First-principles data

| formula | symmetry | case | theory | result |
|---|---|---|---|---|
| cubic MoTa₂Ti | #225 | - | r²SCAN | ρ 12.36 g/cm3; ⟨dNN⟩ 2.805 angstrom; a-axis lattice constant 6.477 angstrom; average distance from the Ta site to its 8 nearest neighbors 2.805 angstrom |
| monoclinic V₂Hg₂O₇ | #12 | - | r²SCAN | ρ 6.275 g/cm3; ⟨dNN⟩ 1.812 angstrom; a-axis lattice constant 7.291 angstrom; lattice constant c 5.040 angstrom; angle between the a and c axes of the conventional cell 103.6 °; average distance from the Hg site to its 6 nearest neighbors 2.369 angstrom |
| zincblende Si₀.₅Ge₀.₅ | #216 | under biaxial strain of +2.4% in the (110) plane | r²SCAN | ρ 3.778 g/cm3; ⟨dNN⟩ 2.417 angstrom; distance from germanium to the closest atom in its first coordination shell 2.417 angstrom; distance from germanium to the furthest atom in its first coordination sphere 2.447 angstrom; perpendicular strain ε⊥ along the (110) normal -0.885 % |
| orthorhombic ordered Al₀.₅In₀.₅Te | #23 | - | r²SCAN | ρ 5.279 g/cm3; ⟨dNN⟩ 2.875 angstrom; a-axis lattice constant 6.937 angstrom; unit-cell edge length b 8.419 angstrom; lattice constant c 8.552 angstrom; mean interatomic distance between indium and its 4 nearest neighbouring atoms 3.164 angstrom |